Computed values

niobium (Nb) (space group No. 229), substrate-free layer, 1.17 nm thick, parallel to the (110) plane, 5 atomic layers, with 6.4 N atoms/nm² adsorbed in an ordered layer on the top face, 300 K, current along [001] by r²SCAN (remark: not checked against measurements; magnetic here, unlike the bulk, perhaps spuriously; functionals differ widely on its moments) → ballistic conductance per width 18.3 G₀/nm, ballistic conductance per cross-sectional area 1.21 ×10¹⁵ S/m², ratio to the bulk's ballistic conductance per area 0.635, ratio to the bulk's conductivity (at the same constant relaxation time) 0.504, share of the ballistic conductance in the majority spin channel 52 %, ratio to the clean film's ballistic conductance (along the same crystal direction) 0.739
hydrolytic cleavage of the Si-O linkage of Si(CH2CH2CF3)(OH)2-OSiH3 in neutral water (cluster model, low-k film or silane monolayer), 3 further explicit waters, in pure water, associative path by PBE0-D3(BJ)/SMD//B3LYP-D4 (remark: this method missed its lab check) → Gibbs energy barrier at 25 °C (largest rise from the reactants or any minimum reached first) 99.4 kJ/mol, log10 of the Eyring rate per bond in s⁻¹ (25 °C, in pure water) -4.6
interstitial O at the coincidence interface of Pnma NiSi(010) with Ta-terminated WC-type TaN(0001), most stable interstitial site, one solute atom per 1.42 nm², matched at 5:19 surface cells, rotated by 7.4°, TaN strained by 3.5% and -3% by r²SCAN (remark: not checked against measurements; an idealized interface, with no sites tried inside the TaN) → segregation energy from its most stable form, which pushes one Ni off its site into an interstice, in bulk NiSi (negative if bound) -3.15 eV
the reaction Si3H8* + F* → SiH3SiH2SiH2* + HF* on Si-terminated HfSi(210) (axes b < c < a) by rev-vdW-DF2 (remark: not checked against measurements; an adsorbate has partly split) → reaction energy (each species adsorbed separately) 1.11 eV
clean W(110), one impact of a neutral 50 eV Ar atom, incident along the normal, aimed at a point 0.1 Å from the middle of the widest gap between the top atoms, on a line that passes 1.57 Å from W at the top and 1.73 Å from W at the top, slab at 0 K, depths below the host's highest atom, negative above it by r2SCAN molecular dynamics (remark: one trajectory, not a mean) → kinetic energy of the projectile (at 0.8 fs) 50.02 eV, kinetic energy of the projectile (at 5 fs) 49.93 eV, kinetic energy of the projectile (at 9.2 fs) 49.48 eV, kinetic energy of the projectile (at 13.4 fs) 48.07 eV, kinetic energy of the projectile (at 17.8 fs) 44.25 eV, kinetic energy of the projectile (at 22.4 fs) 32.88 eV
gas-phase reaction Mo(CH3O)F5 + CH3OH → Mo(CH3O)2F4 + HF by ωB97M-V//ωB97X-D3(BJ) (remark: this method missed its lab check on activation energies) → activation enthalpy at 298 K (from separated reactants, singlet path) 35.9 kJ/mol
Al(CH3CH(CH2)CH3)3 adsorbed on Al-terminated RuAl(100) precovered with 22.3 Ru per nm², 1.61 nm² cell by RPBE//rev-vdW-DF2 (remark: the same calculation in rev-vdW-DF2 missed its lab check on clean surfaces; a bond is so stretched that an adsorbate may be little more than its pieces; an adsorbed state may be short-lived; it may split as it lands; the search may have missed a lower arrangement of the layer) → adsorption energy (negative if bound) -1.44 eV, change in adsorption energy from the clean surface (positive if weaker) -1.64 eV
chlorinated rutile TiO2(110), with 2.6 terminal Cl and 2.6 bridging Cl per nm², O atom (bonded to Ru; one of 2 alike) of intact adsorbed RuO4, coverage 0.87 per nm² by HSE06 ΔSCF on r2SCAN+rVV10 geometries (remark: not checked against measurements; less sure, as electrons probably drifted into a level that the hole pulls down) → core-level O 1s binding-energy shift (relative to O bonded to Ru in gaseous RuO4) -0.96 eV